First-principles data

| Formula | Space group | Method | Result |
|---|---|---|---|
| HgZnO2 | R-3m | DFT-r2SCAN | ⟨q$_{Bader}$⟩(Hg) 0.80 e; ⟨q$_{Bader}$⟩(Zn) 1.39 e; ⟨q$_{Bader}$⟩(O) -1.09 e |
| monoclinic NiNb$_2$P | P2$_1$/m | DFT-r2SCAN | ⟨q$_{Bader}$⟩(Nb) 1.11 e; ⟨q$_{Bader}$⟩(Ni) -0.89 e; ⟨q$_{Bader}$⟩(P) -1.33 e |
| K$_{2}$AgAsBr$_{6}$ | R$\bar{3}$ | r2SCAN+rVV10 | ⟨q$_{Bader}$⟩(K) 0.87 e; ⟨q$_{Bader}$⟩(Ag) 0.55 e; ⟨q$_{Bader}$⟩(As) 1.02 e; ⟨q$_{Bader}$⟩(Br) -0.55 e |
| tetragonal Al$_6$AuNiY$_2$ | P4mm | DFT-r2SCAN | ⟨q$_{Bader}$⟩(Y) 1.64 e; ⟨q$_{Bader}$⟩(Ni) -3.09 e; ⟨q$_{Bader}$⟩(Au) -3.24 e; ⟨q$_{Bader}$⟩(Al) 0.51 e |
| hexagonal Al$_3$NiCa$_3$Si$_2$ | P-62m | DFT-r2SCAN | ⟨q$_{Bader}$⟩(Ca) 1.31 e; ⟨q$_{Bader}$⟩(Ni) -1.77 e; ⟨q$_{Bader}$⟩(Al) 0.70 e; ⟨q$_{Bader}$⟩(Si) -2.13 e |
| trigonal Ta$_2$MgSr$_3$O$_9$ | P-3m1 | DFT-r2SCAN | ⟨q$_{Bader}$⟩(Sr) 1.64 e; ⟨q$_{Bader}$⟩(Mg) 1.76 e; ⟨q$_{Bader}$⟩(Ta) 2.97 e; ⟨q$_{Bader}$⟩(O) -1.40 e |
| YCoGe | Pnma | DFT-r2SCAN | ⟨q$_{Bader}$⟩(Y) 1.61 e; ⟨q$_{Bader}$⟩(Co) -0.51 e; ⟨q$_{Bader}$⟩(Ge) -1.10 e |
| Pb2NiCl6 | P21/c | r2SCAN+U+rVV10 | ⟨q$_{Bader}$⟩(Pb) 1.38 e; ⟨q$_{Bader}$⟩(Ni) 1.16 e; ⟨q$_{Bader}$⟩(Cl) -0.65 e |
| monoclinic C$_{18}$H$_{12}$N$_2$NiO$_4$ | C2/m | r2SCAN+rVV10 | ⟨q$_{Bader}$⟩(N) -1.31 e; ⟨q$_{Bader}$⟩(H) 0.09 e; ⟨q$_{Bader}$⟩(Ni) 1.33 e; ⟨q$_{Bader}$⟩(C) 0.29 e; ⟨q$_{Bader}$⟩(O) -1.25 e |
| monoclinic TiCeNa$_2$Cl$_8$ | P2/m | r2SCAN+U+rVV10 | ⟨q$_{Bader}$⟩(Na) 0.89 e; ⟨q$_{Bader}$⟩(Ce) 2.09 e; ⟨q$_{Bader}$⟩(Ti) 1.94 e; ⟨q$_{Bader}$⟩(Cl) -0.73 e |
| orthorhombic PuAgKS$_3$ | Cmcm | r2SCAN+rVV10 | ⟨q$_{Bader}$⟩(K) 0.83 e; ⟨q$_{Bader}$⟩(Ag) 0.28 e; ⟨q$_{Bader}$⟩(Pu) 1.92 e; ⟨q$_{Bader}$⟩(S) -1.01 e |
| triclinic IrTeSe$_2$ | P1 | DFT-r2SCAN | ⟨q$_{Bader}$⟩(Ir) 0.00 e; ⟨q$_{Bader}$⟩(Te) 0.33 e; ⟨q$_{Bader}$⟩(Se) -0.17 e |
| MnPd8Te2 | C2/m | DFT-r2SCAN | ⟨q$_{Bader}$⟩(Mn) 0.97 e; ⟨q$_{Bader}$⟩(Pd) -0.20 e; ⟨q$_{Bader}$⟩(Te) 0.31 e |
| monoclinic C$_6$H$_{15}$CdN$_9$O$_3$ | Cc | r2SCAN+rVV10 | ⟨q$_{Bader}$⟩(Cd) 1.34 e; ⟨q$_{Bader}$⟩(C) 0.47 e; ⟨q$_{Bader}$⟩(O) -1.25 e; ⟨q$_{Bader}$⟩(N) -0.55 e; ⟨q$_{Bader}$⟩(H) 0.30 e |
| Na2CaPbF8 | Pmmm | DFT-r2SCAN | ⟨q$_{Bader}$⟩(Na) 0.91 e; ⟨q$_{Bader}$⟩(Ca) 1.70 e; ⟨q$_{Bader}$⟩(Pb) 2.51 e; ⟨q$_{Bader}$⟩(F) -0.75 e |
| rhombohedral CaSrAsI | R3m | r2SCAN+rVV10 | ⟨q$_{Bader}$⟩(Sr) 1.44 e; ⟨q$_{Bader}$⟩(Ca) 1.45 e; ⟨q$_{Bader}$⟩(As) -2.03 e; ⟨q$_{Bader}$⟩(I) -0.86 e |